First-principles data

We ran DFT (PBE) on orthorhombic Nb₂TaZrHfN₅ [Imm2, no. 44] (remark: doubtful: the cell and its end members may not have kept one structure) and found that its ΔH_mix relative to Zr₂TaNb₂N₅ (Imm2) and Hf₂TaNb₂N₅ (Imm2) is -0.086 meV per atom.